Calculations on LiMoO(PO4) (P-1) with r²SCAN+U yield a net moment of 0.00 μB per atom.

With DFT-r2SCAN, we obtain for Ag₃SrSb₂ (C2/m, monoclinic) a volume of 24.7 Å³ per atom.

With PBEsol+DMFT at 600 K with a fixed double counting, paramagnetic, we obtain for Ti3Mn (Fm-3m) (double counting: fixed, bands: pbesol, kelvin: 600) a paramagnet's gap by DMFT of 0.0 eV, a mass enhancement by DMFT of 1.50, an electronic heat capacity coefficient γ by DMFT, per formula unit of 31.6 mJ/(mol K²), a lasting local moment by DMFT of 0.97 μB and a largest instantaneous local moment along one axis by DMFT of 2.38 μB.

With DFT-HSE06, we obtain for ordered ZnGe₀.₅Si₀.₅P₂ (I-4, tetragonal) a calculated band gap of 1.87 eV.

With DFT-r2SCAN, we obtain for Pt₂Sr (Fd-3m, cubic) a shear modulus of 55 GPa and a Young's modulus of 145 GPa.

Calculations on ordered Ga₀.₅Al₀.₅Bi (I-42d, tetragonal) with r²SCAN+rVV10 yield a density of 6.73 g/cm³, an energy above competing phases of 19 meV/atom, a cohesive energy of 2.95 eV/atom and a states at Fermi level of 0.00 per eV per atom.

Calculations on Y₄PbN₃ (P6₃/mmc, hexagonal) with DFT-r2SCAN yield a net moment of 0.00 μB per atom.

With DFT-PBEsol, we obtain for CrSi2-type TaGe₂ a bulk modulus of 166 GPa.

Calculations on Ga₂CaO₄ (C2, monoclinic) with DD-RSH-CAM with spin-orbit coupling yield a calculated band gap of 6.47 eV.

With DFT-r2SCAN, we obtain for ZnSe₂ (P-42₁m, tetragonal) a volume of 25.7 Å³ per atom.

Calculations on Mo2FeB2 (P4/mbm) (j: 0.5, double counting: fixed, bands: pbesol, kelvin: 600) with PBEsol+DMFT at 600 K with J = 0.5 eV and a fixed double counting yield a magnetic ions' share of the states at the poorer edge of the gap by DMFT, taken as 0 if there is no gap or a wide band sets it of 0.00 %.

With DFT-r2SCAN, we obtain for V3WMo (C2/m) a density of 10.14 g/cm³, an energy above competing phases of 10 meV/atom, a cohesive energy of 5.61 eV/atom and a states at Fermi level of 1.01 per eV per atom.

Calculations on Y₂SeS₂ (010) (Immm, orthorhombic) with DFT-r2SCAN yield a surface energy of 0.49 J/m².

With DFT-r2SCAN, we obtain for chalcopyrite GaCuTe₂ a density of 5.91 g/cm³, an energy above competing phases of -36 meV/atom and a cohesive energy of 3.16 eV/atom. Experiment gives it a density of 5.95 g/cm³ (chalcopyrite, 298 K) and a cohesive energy of 3.239 eV per atom (heat of atomization).

With r²SCAN with spin-orbit coupling in second variation, we obtain for Pd₃Mn₂ (I4/mmm, tetragonal) an orbital moment of the most magnetic atom in r2SCAN of 0.006 μB.

Calculations on murchisite (Cr₅S₆) with DFT-r2SCAN yield a largest atomic moment of 3.41 μB, a magnetisation of 0.22 T, a size of the spin polarisation at Fermi level of 13 % and a lead of parallel spins over the best other order of -34 meV per magnetic atom. Experiment gives it an ordered moment of 2.77 μB (for Cr, 4.2 K, Cr II site) and a saturation moment per atom of 0.05 μB (ordered NiAs type, maximum value, in ferrimagnetic state above 158 K).

With DFT-r2SCAN, we obtain for Ti₅Si₂C₃ (R-3m, rhombohedral) a shear modulus of 142 GPa and a Young's modulus of 339 GPa.

Calculations on BiGeTe₃ (P-31m, trigonal) with optB86b-vdW yield an energy of formation of -0.14 eV per atom.

Calculations on elpasolite ScNaRb₂F₆ with DFT-r2SCAN yield a density of 3.72 g/cm³, an energy above competing phases of -43 meV/atom and a cohesive energy of 4.78 eV/atom.

With r²SCAN+U, we obtain for Li2CeMnO4 (I-4m2) a shear modulus of 47 GPa and a Young's modulus of 120 GPa.

With DFT-HSE06, we obtain for InBiS₂ (P2₁/m, monoclinic) a calculated band gap of 0.24 eV.

Calculations on GaCu₂Sc₃ (0001) (P-3m1, trigonal) with DFT-r2SCAN yield a work function of 3.11 eV.

With DFT-r2SCAN, we obtain for CdCu₂SiTe₂Se₂ (C2, monoclinic) an energy of formation of -0.34 eV per atom.

With DFT-PBEsol, we obtain for AlNb₃C₂ (P6₃/mmc, hexagonal) a bulk modulus of 215 GPa.